DFT-PBEsol predicts that monoclinic CsTlK<sub>2</sub>I<sub>4</sub> in P2/m, No. 10 has a lowest optical phonon at the zone centre (negative if imaginary) of 20.97 cm⁻¹, a mean electronic relative permittivity of 3.485 and a long-wavelength refractive index (mean over directions) of 1.867.

DFT-r2SCAN predicts that monoclinic Cd<sub>6</sub>S<sub>3</sub>SeTe<sub>2</sub> in C2/m, No. 12 has a density of states within about 0.4 eV of the Fermi level of 0.153 states/eV per atom.

GFN1-xTB (tight binding) gives C3Si2 in I41/amd a volume of 10 Å³/atom.

PBEsol+DMFT predicts that rhombohedral Sr<sub>2</sub>PtNi<sub>3</sub> in R-3m, No. 166 (on the lattice of Sr2PtPd3) has a largest lasting moment of a d shell in the paramagnet of 0.255 μB, a largest instantaneous moment of a d shell of 0.974 μB and a mass enhancement of the quasiparticles of 1.986.

DFT (LDA) gives rhombohedral Pb<sub>2</sub>Si<sub>3</sub> in R-3m, No. 166 (on the lattice of Sn2Si3) a density of states within about 0.2 eV of the Fermi level of 0.057 states/eV per atom.

HISS gives tetragonal TaFeRh<sub>2</sub> in P4/mmm, No. 123 (remark: doubtful: it relaxed to a cell whose proportions differ from the given one's by over 8%) a lowest optical phonon at the zone centre (negative if imaginary) of 126.8 cm⁻¹.

DFT-HSE06 gives monoclinic CdHg<sub>5</sub>Se<sub>2</sub>Te<sub>4</sub> in Cm, No. 8 a volume of 33 Å³/atom.

PBEsol+DMFT gives ZrPtPdMg in F-43m a calculated band gap of 0.0 eV.

PET-MAD-S 1.6 (machine-learned potential) predicts that trigonal Ca<sub>3</sub>Cu<sub>2</sub>Zn<sub>2</sub>P<sub>4</sub> in P-3m1, No. 164 (-3% uniaxial strain along [0001]) has an energy relative to the unstrained cell of 5.184 meV/atom and a uniaxial stress, positive in tension of -2.951 GPa.

DFT-r2SCAN predicts that AlB4N5 in R3m (+1% biaxial strain in the (0001) plane) (remark: without LO-TO splitting) has a highest zone-center phonon of 1261 cm-1.

SevenNet-l3i5 (machine-learned potential) predicts that Ag2GeTe3 in Cm has a volume of 32 Å³/atom.

DFT-HSE06 gives trigonal Hg<sub>2</sub>Mg<sub>4</sub>SeTe<sub>5</sub> in P3m1, No. 156 (-0.8% uniaxial strain along [11-20]) a calculated smallest direct gap of 0.681 eV.

DFT-r2SCAN gives orthorhombic TaMo in Amm2, No. 38 a volume of 17 Å³/atom.

DFT-r2SCAN gives trigonal Mo<sub>2</sub>Zn in P-3m1, No. 164 a volume of 15 Å³/atom.

DFT (LDA) predicts that monoclinic Au<sub>2</sub>HgSiS<sub>3</sub>Te in Cm, No. 8 has a calculated band gap of 0.2 eV.

rVV10 predicts that BaMnSi in P4/nmm has a bulk modulus of 30 GPa.

DFT-PBEsol gives cubic zinc peroxide (-4.5% biaxial strain in the (001) plane) a static dielectric constant of 12.

rSCAN predicts that Al2NP in P3m1 has a volume of 15 Å³/atom.

DFT-PBEsol predicts that Ti3MoSi2 in Fmm2 has a resistivity at 300 K of 39 μΩ cm.

HSE12s predicts that trigonal indium(I) selenide in P-3m1, No. 164 has a calculated band gap of 0.0 eV.

DFT-PBEsol predicts that tetragonal tantalum tetratelluride in P4/mcc, No. 124 has a shear modulus (Hill average) of 20.85 GPa, a Young's modulus (Hill average) of 53.09 GPa, an elastic constant C11 of 85.95 GPa, an elastic constant C12 of 20.53 GPa, an elastic constant C13 of 12.37 GPa and an elastic constant C33 of 88.52 GPa.

r2SCAN+D3(BJ) gives tetragonal La<sub>3</sub>LuAu<sub>4</sub>O<sub>4</sub> in I4mm, No. 107 (remark: doubtful: the gap is so narrow that the bands may be inverted) a hole mass (harmonic mean over directions) of 0.298 m_e.

N12 predicts that rhombohedral SrCa<sub>3</sub>Ag<sub>6</sub>In<sub>2</sub> in R3m, No. 160 has a volume of 23 Å³/atom.

PET-OMAD-S (machine-learned potential) gives trigonal Ga<sub>5</sub>AlP<sub>2</sub>Sb<sub>4</sub> in P3m1, No. 156 a bulk modulus of 56 GPa.